HfO2/SiO2 on (001) Si0.75Ge0.25 coherently strained to silicon, Si atom (bonded to 2 Si at 2.35 to 2.37 Å, 1 Ge at 2.39 Å and 1 Sb at 2.56 Å; bonded to the added Sb; 1.8 Å into the Si0.75Ge0.25 from the Si0.75Ge0.25/SiO2 interface at the channel's upper face) at a Si dangling bond (backed by one Ge, one O and one Si) with Sb in place of the Si (charge 0; 0.3 Å into the Si0.75Ge0.25 from the Si0.75Ge0.25/SiO2 interface at the channel's upper face) in a stack | r2SCAN ΔSCF on HSE06 geometries (remark: atoms' shifts narrowly missed their lab check; one small model of the interface; the alloy is an ordered stand-in; the frozen core made Si's shifts 12% too large in test molecules) | Si 2p core-level shift relative to the mean binding energy inside defect-free Si0.75Ge0.25 -0.10 eV
HfO2/nitrided SiO2 bilayer on a (001)-oriented silicon substrate, Si atom (bonded to 1 F at 1.60 Å, 1 O at 1.64 Å and 2 Si at 2.35 Å; bonded to the added F; 0.5 Å into the Si from the Si/SiO2 interface at the channel's lower face) at a Si dangling bond (backed by two Si and one O) with added F (charge 0; 0.2 Å into the amorphous SiO2 from the Si/SiO2 interface at the channel's lower face) in a stack | PBEsol ΔSCF on HSE06 geometries (remark: atoms' shifts narrowly missed their lab check; one small model of the interface; the frozen core made Si's shifts 12% too large in test molecules) | ΔBE(Si 2p) vs. the interior mean of defect-free Si 1.87 eV | Si 2p binding energy shift due to initial-state effects, relative to the line averaged over the silicon interior before the defect is introduced 1.13 eV | Si 2p XPS shift, screening part (ref. average peak position inside defect-free silicon) 0.74 eV
SiO2/Si3N4, Si atom (bonded to 4 O at 1.62 to 1.64 Å; 2.8 Å from the defect's centre; 3.7 Å into the amorphous SiO2 from the other interface) at an O vacancy (charge +2; 5.1 Å into the amorphous SiO2 from the interface) in a stack | r2SCAN ΔSCF on HSE06 geometries (remark: atoms' shifts narrowly missed their lab check; one small model of the interface; the frozen core made Si's shifts 12% too large in test molecules) | ΔE_B(Si 2p) relative to the same atom in the defect-free system 1.16 eV
4H-SiC, sulfur-fluorine pair (S_C–F_i), 4H polytype, charge -1, on the C site with 4 Si at 1.88 to 1.90 Å, atom: Si with 3 C at 1.85 to 1.86 Å, 1 S at 2.30 Å and 3 Si at 2.53 to 2.55 Å, 2.3 Å from the defect | PBEsol ΔSCF on r2SCAN geometries (remark: such values missed their lab check; the frozen core may make Si's shifts 10 to 20% too large) | silicon 2p core-electron binding energy minus its value at the same site in the defect-free lattice -1.04 eV | Si 2p core-level shift with respect to the site-averaged pristine bulk value -1.06 eV
SiO2-covered Si(111), Si atom (bonded to 4 O at 1.60 to 1.63 Å; 3.7 Å from the defect's centre; 1.7 Å into the amorphous SiO2 from the interface) at interstitial H (charge 0; spin moment 1 μB; 2.0 Å into the amorphous SiO2 from the interface) in a stack | PBEsol ΔSCF on HSE06 geometries (remark: atoms' shifts narrowly missed their lab check; one small model of the interface; the mean of any spin-split line; a bond of the stack has broken; the frozen core made Si's shifts 12% too large in test molecules; includes this model's interface dipole) | ΔBE(Si 2p) vs. the interior mean of defect-free Si 3.06 eV
monoclinic HfO2(001) on amorphous SiO2, Si atom (bonded to 4 O at 1.59 to 1.71 Å; 2.3 Å from the defect's centre; 1.5 Å into the amorphous SiO2 from the interface) at interstitial H (charge +1; 3.3 Å into the amorphous SiO2 from the interface) in a stack | HSE06 ΔSCF (remark: atoms' shifts narrowly missed their lab check; one small model of the interface; the frozen core made Si's shifts 12% too large in test molecules) | ΔE_B(Si 2p) relative to the same atom in the defect-free system 1.44 eV
SiO2/GaN(1-100), Si atom (bonded to 4 O at 1.58 to 1.67 Å; 2.8 Å from the defect's centre; 1.8 Å into the amorphous SiO2 from the interface) at an N vacancy with added 2 H (charge +3; 0.3 Å into the amorphous SiO2 from the interface) in a stack | r2SCAN ΔSCF on HSE06 geometries (remark: atoms' shifts narrowly missed their lab check; one small model of the interface; atoms move off their sites; the passivant doesn't stay bonded at the defect; a lower structure may be missing; the frozen core made Si's shifts 12% too large in test molecules) | core-level shift (CLS) of Si 2p from its mean binding energy inside the pristine (defect-free) amorphous SiO2 1.05 eV
o-Hf0.5Zr0.5O2(100) on a-SiO2, Si atom (bonded to 3 O at 1.61 to 1.62 Å and 1 Si at 2.33 Å; 1.2 Å from the defect's centre; 5.7 Å into the amorphous SiO2 from the interface) at an O vacancy (charge 0; 5.8 Å into the amorphous SiO2 from the interface) in a stack | PBEsol ΔSCF on HSE06 geometries (remark: atoms' shifts narrowly missed their lab check; one small model of the interface; the alloy is an ordered stand-in; the frozen core made Si's shifts 12% too large in test molecules) | ΔE_B(Si 2p) relative to the same atom in the defect-free system -0.62 eV | Si 2p core-level shift in the initial-state approximation, with respect to the same atom in the absence of the defect -0.22 eV | final-state (screening) contribution to the Si 2p binding energy shift relative to the same atom in the defect-free structure -0.40 eV